| Compound | Space group | Theory | Remark | Result |
|---|---|---|---|---|
| La5FePb3 intermetallic | P6_3/mcm | r2SCAN meta-GGA | - | lead 6s occupation number per atom 1.5; Pb 6s-band center vs. E_F (occupied states) -8.24 eV; lead 6p occupation number per atom 2.9; Pb 6p-band center vs. E_F (occupied states) -1.43 eV |
| Ca5Pd4In | P4/mmm | r2SCAN meta-GGA | - | In-site V_zz -2.78 ×10²¹ V/m²; EFG asymmetry parameter η at the In site 0.00; modulus of the indium nuclear quadrupole coupling e²Qq/h 52.0 MHz; frequency of the uppermost In NQR line 8.66 MHz |
| ScTaAl2 intermetallic | Pmmm | r2SCAN meta-GGA | - | unscreened Drude ħω_p 4.13 eV; minimum unscreened ħω_p over polarizations 3.99 eV; position of the lowest plasmon resonance 16.67 eV; total solar absorptance of an opaque surface 43 %; T_lum (film thickness 10 nm) 26 %; bandwidth of hyperbolic dispersion 0.00 eV |
| Ca2MgAu2 | P4/mbm | r2SCAN meta-GGA | - | single-crystal elastic constant C11 70.1 GPa; single-crystal elastic constant C12 43.0 GPa; single-crystal elastic constant C13 44.7 GPa; single-crystal elastic constant C33 69.7 GPa; single-crystal elastic constant C44 29.0 GPa; single-crystal elastic constant C66 26.6 GPa |
| Ir2AgB2 (iridium silver boride) | I4/mmm | r2SCAN meta-GGA | metallic, and in good metals electrons carry most of the heat | Pugh's ductility index (B/G) 2.03; longitudinal sound velocity 4.80 km/s; transverse acoustic velocity 2.62 km/s; mean acoustic wave velocity 2.92 km/s; T_D 379 K; minimum lattice thermal conductivity 1.1 W/m-K |
| Sr3Zn2Si2 | C2/m | r2SCAN meta-GGA | - | Zn-site V_zz 10.3 ×10²¹ V/m²; EFG asymmetry parameter η at the Zn site 0.39; modulus of the zinc nuclear quadrupole coupling e²Qq/h 30.3 MHz; frequency of the uppermost Zn NQR line 8.85 MHz; Si-site V_zz 3.42 ×10²¹ V/m²; EFG asymmetry parameter η at the Si site 0.33 |
| KHgCoCl5 | C2/c | r2SCAN+U+rVV10 | - | average volume per atom 26.7 Å³ per atom |
| Tl2NiCo3F12 (thallium nickel cobalt fluoride) | C2/m | r2SCAN+U | - | m(Ni) -1.72 Bohr magnetons |